Computed values

Compound; Space group; System; Method; Result
HfRhIrIn intermetallic; F-43m, No. 216; 193Ir Mössbauer resonance; r2SCAN meta-GGA; "Ir isomer shift δ (vs. Ir metal) 0.22 mm/s; quadrupole splitting ΔEQ of Ir 0.00 mm/s"
Fe₆IrPt₅ intermetallic; Immm, No. 71; 193Ir Mössbauer resonance; r2SCAN meta-GGA; Ir isomer shift δ (vs. Ir metal) 0.25 mm/s
NbMnRuIr; F-43m; 193Ir Mössbauer spectrum; r2SCAN meta-GGA; "Ir isomer shift δ (vs. Ir metal) 0.88 mm/s; quadrupole splitting ΔEQ of Ir 0.00 mm/s"
Zr4IrAu; F-43m; 193Ir Mössbauer spectrum; r2SCAN meta-GGA; Ir isomer shift δ (vs. Ir metal) 2.61 mm/s
SrIr₂Sn₂ intermetallic; I4/mmm, No. 139; 193Ir Mössbauer resonance; r2SCAN meta-GGA; Ir isomer shift δ (vs. Ir metal) 0.91 mm/s
FeRu₄Ir₄ intermetallic; I4/mmm, No. 139; 193Ir Mössbauer resonance; r2SCAN meta-GGA; Ir isomer shift δ (vs. Ir metal) 0.72 mm/s
ScNiRhIr; Pmmm; 193Ir Mössbauer spectrum; r2SCAN meta-GGA; Ir isomer shift δ (vs. Ir metal) 1.09 mm/s
SrIrF6; C2/m; 193Ir Mössbauer spectrum; r2SCAN meta-GGA; Ir isomer shift δ (vs. Ir metal) -1.53 mm/s